Task: estimate the PBE0-D3(BJ)//ωB97X-D3(BJ) result for the gas-phase reaction between B(CH₃)₃ and atomic Br yielding B(CH₂)(CH₃)₂ and HBr by abstraction (remark: the same calculation in ωB97M-V missed its lab check on activation energies; the saddle lies below the separated products).
Answer: enthalpic barrier at 298 K from infinitely separated reactants along the doublet reaction path 12.8 kJ mol⁻¹

Q: What does r2SCAN + transition-state theory with a kT/h prefactor give for V_O defect in the interface region of HfO₂ on Ge(001) (1.2 Å into the amorphous HfO2 from interface 1, the upper (001) face of Ge against HfO2, total charge +1, reaction: H in the O vacancy → the vacancy + H on a nearby anion) (remark: one path at one site in one model; not checked against measurements)?
A: The log10 of the zero-point-energy-corrected forward reaction frequency in Hz (s⁻¹) at 125 °C is 10.0 and the log10 of the zero-point-energy-corrected forward reaction frequency in Hz (s⁻¹) at 400 °C is 11.4.

Task: estimate the DD-RSH-CAM result for a Te dopant on a Se site (Te(Se)) in Ge₄Se₃S (P1̄) (ordered alloy, Wyckoff position 2i, coordinated by 3 Ge at an average distance of 2.56 Å).
Answer: only thermodynamically stable charge state 0.00 e

Task: estimate the r2SCAN on HSE06 geometries result for a missing Zr atom next to a P dopant on a Si site (v(Zr)–P(Si)) in zircon (ZrSiO₄) (charge 0, spin 1/2, about C1 symmetry, nucleus: Si with 4 O at 1.63 Å, 3.46 Å from the atom with the most spin) (remark: this charge is never the stable one; the isotropic part lacks core polarization).
Answer: isotropic ²⁹Si hyperfine parameter A_iso 1.58 MHz and anisotropic part b of the silicon-29 hyperfine interaction (where A∥ = a + 2b) -0.37 MHz

Task: estimate the transition-state theory on HSE06-D3(BJ)//r2SCAN+rVV10 with a ωB97M-V cluster correction result for the etch step (*N)2(*NH)SiCl + HCl(g) + H2O(g) → (*N)2SiCl2···*NH2 + H2O(g) (HCl adding across the Si-N back bond (to *NH), with H2O as the proton's relay) on β-Si₃N₄(0001) with Cl and NH coverages of 6.0 and 6.0 nm⁻² (cell area 1.50 nm²) (remark: r2SCAN+rVV10 missed its lab check on barriers; a higher saddle may lie on the way; a lower path may exist; the products lie above the transition state).
Answer: log₁₀ of the surface reaction rate constant k (s⁻¹) from the adsorbed state at 25 °C -27.7, log₁₀ of the surface reaction rate constant k (s⁻¹) from the adsorbed state at 250 °C -12.2 and log₁₀ of the surface reaction rate constant k (s⁻¹) from the adsorbed state at 600 °C -4.1

Task: estimate the DFT (PBEsol) result for Co at the Ir(111)/TaN(0001) coincidence interface with N-terminated WC-type TaN (one solute atom per 1.02 nm², with TaN strained 2.7% and 2.7% to fit a 16:13 surface-cell match at 13.9° rotation) (remark: not checked against measurements; an idealized interface, with no sites tried inside the TaN).
Answer: energy change on moving the solute from a substitutional site in bulk Ir to the most stable segregation site -0.69 eV

Q: What does RPBE//r2SCAN+rVV10 give for the etch step SF6(g) → 3 F (each on 1 Al) + SF3 (on 1 N) (SF6 breaking its S-F bond) on clean AlN(101̄0) (cell area 0.93 nm²) (remark: not checked against measurements; a spin crossing wasn't calculated)?
A: The reaction barrier measured from the adsorbed initial state is 0.11 eV, the ETS (relative to separated reactants) is 0.33 eV, the back-reaction barrier is 5.16 eV and the Ea,overall (largest value of later-state energy minus earlier-state energy) is 0.33 eV.

Task: estimate the hybrid DFT (HSE06) result for an O atom (bonded to 1 Ga at 1.85 Å, 1 Zn at 1.92 Å and 1 In at 2.12 Å; 2.8 Å from the defect's centre; 4.1 Å into the amorphous InGaZnO4 from the interface) at an O vacancy (charge +2; 2.2 Å into the amorphous InGaZnO4 from the interface) in a stack of non-crystalline SiO₂ layer over a non-crystalline InGaZnO₄ underlayer (remark: one small model of the interface; includes a wider rearrangement of the stack; an unsure alignment; the defect has rebonded away from its first site).
Answer: ground-state O partial charge from intrinsic atomic orbitals -0.95 e

Q: What does r2SCAN+rVV10//rev-vdW-DF2 give for the loss of the CH₃C(O)CHC(CH₂)O ligand from Ni(CH₃C(O)CHC(CH₂)O)* to give Ni* + CH₃C(O)CHC(CH₂)O* on the Al termination of Ni₂Al₃(101̄1) (remark: this method puts whole depositions too far uphill)?
A: The energy of reaction with all species adsorbed separately is -0.59 eV.

Q: What does ωB97M-V//ωB97X-D3(BJ) give for the gas-phase ligand-exchange reaction HfI₄ + BCl₃ → HfClI₃ + BCl₂I?
A: The Eckart tunneling correction factor for the highest transition state at 100 °C is 1, the Eckart tunneling correction factor for the highest transition state at 200 °C is 1, the Eckart tunneling correction factor for the highest transition state at 300 °C is 1 and the Eckart tunneling correction factor for the highest transition state at 400 °C is 1.

Q: What does r2SCAN+rVV10 give for the band of the bend of OH bonded to three La (mixed with the antisymmetric La-O stretch of OH bonded to three La; the 5th highest in wavenumber of 6 such; 6 modes per cell) on hydroxylated h-La₂O₃(0001) (10.0 OH nm⁻²) (1.2 nm² surface cell) (remark: such values missed their lab check in r2SCAN+rVV10; one of several forms of this termination)?
A: The harmonic wave number of the lowest-energy mode in the band is 463 1/cm, the highest harmonic frequency in the band is 557 1/cm, the harmonic vibrational wavenumber for light polarised along the surface normal is 522 1/cm and the harmonic vibrational wavenumber for polarisation in the surface plane is 515 1/cm.

Task: estimate the rev-vdW-DF2 result for a vdW heterojunction of 1L CdCl₂ on 1L GaSe with antiparallel AbbA-BaC stacking order (sites labeled bottom to top, uppercase for anions and lowercase for cations, strained to the same lattice parameter) (remark: not checked against measurements).
Answer: valence band maximum with respect to the top-surface vacuum level -5.946 eV and conduction-band minimum (CBM) measured from the upper-surface vacuum level -4.375 eV

Task: estimate the BEEF-vdW on rev-vdW-DF2 geometries result for an ordered monolayer of the amine C4H11N (R-NH2 → RNH2*, R = butyl) on bare rutile SnO2(110) (4.66 molecules per nm², 2 per cell) (remark: not checked against measurements; sensitive to the slab's thickness; not every molecule is bonded to the surface).
Answer: ΔE_rxn per molecule (vs uncoated surface + gas, negative if favourable) -1.28 eV

Q: What does ωB97X-D3(BJ) give for the reactant complex of the gas-phase protolysis TaH2Cp2(OH) + H2O → TaHCp2(OH)2 + H2 (singlet)?
A: The hydrogen–hydrogen distance for the bond formed by the reaction is 3.99 Å and the MBO(H–H) for the bond made in the reaction is 0.00.

Task: estimate the DFT (PBEsol) result for polar orthorhombic (Pca21) HfO2 with Ca on 6.25% of the cation sites and compensating vacancies on 3.12% of the O sites ((111) film at 0% biaxial strain, one quasi-random Hf30Ca2O62 cell, uniform polarization reversal with oxygen crossing the cation planes, through Pbcm) (remark: the same calculation in r2SCAN+rVV10 missed its lab check; real films switch at far lower fields).
Answer: theoretical intrinsic coercivity from the steepest slope of the polarization-reversal path, forward 20.0 MV/cm and backward-switching intrinsic Ec, from the steepest gradient of the energy–polarization path 19.2 MV/cm

Q: What does r2SCAN+rVV10 give for a C atom (bonded to N and 2 C, and to Pt of the surface) of intact adsorbed aniline on bare Pt(111) (coverage 0.94 per nm²)?
A: The bond distance R(C–N) is 1.35 Å, the smallest bond length d(C–C) is 1.44 Å, the largest bonded C–C distance is 1.47 Å, the C–Pt(surf) bond length is 2.48 Å and the z − z(top heavy atom of the adsorbate-free surface) is 2.3 Å.

Task: estimate the hybrid DFT (HSE06) result for a Rh dopant on a Hf site (Rh(Hf)) in HfZrO₄ (Cmmm).
Answer: emission linewidth at 300 K for electron capture by the 0 charge state 0.64 eV

Task: estimate the HISS + one-dimensional multiphonon theory with HSE06 coupling result for a F interstitial defect next to a Mg dopant on a Si site (Fᵢ–Mg(Si)) in 4H-SiC (Si_h site, net magnetic moment 1 μB when the charge is -2 and 0 μB when it is -3) (remark: one charge is never the lowest (negative U); the pair isn't bound at some charges; such values missed their lab check badly, and real capture can be far faster).
Answer: direct non-radiative multiphonon capture cross-section for electrons at 300 K, defect initially in charge state -2 1.3e-20 cm²

Q: What does DFT (r2SCAN) give for an O atom (bonded to 2 Ga and 1 Zn; 2.85 Å from the defect) at an O vacancy (charge +2; the missing O was bonded to 2 Ga and 1 Zn; nearest metals Ga at 1.7 Å, Ga at 2.0 Å, Zn at 2.3 Å, Ga at 2.6 Å and Ga at 2.7 Å) in amorphous Ga-Zn-O with Ga:Zn = 1:1 (remark: not checked against measurements; a learned potential made the glass; without the cell's charged background, about 0.2 eV higher per unit of positive charge; with the core hole its sign may differ)?
A: The O 1s binding energy shift without final-state effects, relative to the O average in the defect-free film is 0.73 eV and the O 1s BE shift (initial state only, same atom, defective minus pristine) is 0.31 eV.

Task: estimate the DFT (r2SCAN) result for an O atom (bonded to 3 Ga; 3.00 Å from the defect) at an O vacancy (charge 0; the missing O was bonded to 2 Ga and 1 Zn; nearest metals Ga at 1.2 Å, Ga at 1.5 Å, Zn at 2.7 Å, Ga at 3.5 Å and Zn at 3.6 Å) in amorphous Ga-Zn oxide (Ga:Zn = 2:1) (remark: not checked against measurements; a learned potential made the glass; includes a lasting rearrangement of the glass; with the core hole its sign may differ).
Answer: O 1s binding energy shift without final-state effects, relative to the O average in the defect-free film 0.21 eV and O 1s BE shift (initial state only, same atom, defective minus pristine) 0.13 eV

Task: estimate the r2SCAN+rVV10 result for the ligand transfer F* + TiCl4 → Cl* + TiFCl3, which hands Cl to a top Hf atom (originally bonded to 6 F; already with 2 Cl in place of as many F) on HfF₄(100) facet (1.52 nm² supercell) (remark: not checked against measurements).
Answer: energy of adsorption before the reaction step (negative if bound) -0.99 eV

Q: What does optB88-vdW//rev-vdW-DF2 give for the elementary step Ti(CH₃)₂* + H* → Ti(CH₃)* + CH₄* on Si/Ti-terminated Ti₅Si₃(0001) (remark: this method puts whole depositions too far uphill; the program warned about an electronic state)?
A: The energy of reaction with all species adsorbed separately is 1.26 eV.

Task: estimate the r2SCAN+rVV10//rev-vdW-DF2 result for the reaction SiH2Cl* → SiHCl* + H* on Si/Ti-terminated C54-TiSi2(131) (axes a < b < c) (remark: the same calculation in rev-vdW-DF2 missed its lab check).
Answer: forward barrier Ea,fwd, referenced to the adsorbed reactant 0.39 eV

Task: estimate the PBEsol ΔSCF on r2SCAN+rVV10 geometries result for a Si atom (bonded to 2 H and 2 N) of intact adsorbed SiH2(NHtBu)2 on clean Ru(0001) (at a coverage of 0.63/nm²) (remark: not checked against measurements; at best metastable, as a reacted form is lower).
Answer: core-level Si 2p3/2 binding-energy shift (relative to Si bonded to 2 H and 2 N in gaseous SiH2(NHtBu)2, after adding the adsorbate-free surface's work function) -0.29 eV

Q: What does HSE06-D3(BJ) on r2SCAN+rVV10 geometries give for a bilayer of GaSe-type GaInTe2 (Te-Ga-In-Te from the bottom) sliding from AbbA BaaB to AbbA CbbC stacking (stacking written from the bottom layer up, anion sites capitalized) (remark: not checked against measurements)?
A: The Δ(V_vac,top − V_vac,bottom) is -14.3 mV and the switchable 2D polarization (half the absolute change in out-of-plane dipole moment per unit area) is 0.063 pC/m.

Task: estimate the harmonic transition-state theory on rev-vdW-DF2 result for the reaction Al(iPr-amd)Cl* → AlCl* + iPr-amd* on Al-terminated NiAl(100) (iPr-amd: N,N'-diisopropylacetamidinate) (remark: this method missed its lab check on barriers; DFT didn't follow the whole path).
Answer: decadic logarithm of the forward rate coefficient in s⁻¹ at 200 °C 2.9, decadic logarithm of the forward rate coefficient in s⁻¹ at 300 °C 4.7, decadic logarithm of the forward rate coefficient in s⁻¹ at 400 °C 6.0 and log10 of the backward rate constant in site⁻¹ s⁻¹ at 300 °C and unit coverages 0.5

Task: estimate the r2SCAN ΔSCF on r2SCAN+rVV10 geometries result for a C atom (in C4H12NOSi; bonded to 2 H, N and C; one of 2 alike) of the adsorbed product of the step O-SiH2(NEt2)* + N2O → O-SiH(NEt2)(OH)* + N2 (earlier: SiH2(NEt2)2 binds at O-H and loses NEt2 as HNEt2) on (101) face of alpha-cristobalite SiO₂ carrying 4.9 hydroxyls per square nanometre as single silanols (at a coverage of 0.61/nm²) (remark: not checked against measurements; the product may have lower forms).
Answer: ΔEB(C 1s) relative to gas-phase bis(diethylamino)silane (C bonded to 2 H, N and C) -0.19 eV

Task: estimate the HSE06 (relaxed in HSE06) + transition-state theory with r2SCAN prefactors result for O-vacancy defect in an a-Ga-Zn-O film composition of Ga:Zn = 1:5 (atomic) (S7 (150-atom structural model)) (remark: a learned potential made the glass; not checked against measurements; corrected for the glass's own relaxation).
Answer: log10 D (cm²/s) at 100 °C, q = +2 -22.6, log10 D (cm²/s) at 200 °C, q = +2 -18.1, log10 D (cm²/s) at 300 °C, q = +2 -15.2 and log10 D (cm²/s) at 400 °C, q = +2 -13.2

Task: estimate the r2SCAN with a full core hole result for an O atom (neighbours Ga at 1.88 Å (which has 4 O), In at 2.07 Å (4 O), Zn at 2.09 Å (4 O), Ga at 2.11 Å (5 O); 2.47 Å from the defect) at an O vacancy (charge +2; the missing O was bonded to 2 In, 1 Ga and 1 Zn; nearest metals Ga at 2.1 Å, In at 2.3 Å, Zn at 2.6 Å, In at 3.1 Å and Zn at 3.3 Å) in amorphous In-Ga-Zn oxide (In:Ga:Zn = 1:2:1) (remark: such values missed their lab check; a learned potential made the glass).
Answer: defect-induced shift of the same atom's O K-edge onset -0.58 eV and change in oxygen K-edge X-ray absorption centroid energy from that of the same atom without the defect -0.34 eV

Task: estimate the r2SCAN+rVV10 result for one scandium atom on an unsupported hexagonal BN monolayer with a 21.8° tilt boundary of five- and seven-membered rings, with N-N bonds (remark: this method missed its lab check; the highest hop lies on one face, not in the crossing).
Answer: ΔETS for atom permeation, referenced to the gas-phase atom -0.16 eV, transition-state energy for passing through the sheet, relative to bulk Sc 4.04 eV and relative energy of the pass-through transition state (zero: adatom on pristine sheet) 0.49 eV

Task: estimate the result of a collision-limit estimate on r2SCAN-D4//PBE0-D3(BJ) for the gas-phase reaction Rh(Me-amd)(CO)2 → Rh(Me-amd)(CO) + CO (Me-amd: N,N'-dimethylacetamidinato) (remark: not checked against measurements).
Answer: maximum possible log10 k∞ at 400 °C, k∞ in s⁻¹ -0.4

Task: estimate the HSE06 ΔSCF on r2SCAN+rVV10 geometries result for a C atom (in C7H11HfN; bonded to H, 2 C and Hf; one of 5 alike) of the adsorbed product of the step O-H* + O-Hf(C5H5)(NMe2)2* → (O)2Hf(C5H5)(NMe2)* + HNMe2 (earlier: HfCp(NMe2)3 binds at O-H and loses NMe2 as HNMe2) on hydroxylated m-ZrO₂(001) slab with 7.5 bridge-bonded OH per nm² of surface (at a coverage of 0.93/nm²) (remark: its lab check passed, but had no case like this; the product may have lower forms).
Answer: C 1s core ionization energy (relative to the vacuum level of the surface with no adsorbate, calibrated using one experimental peak) 289.81 eV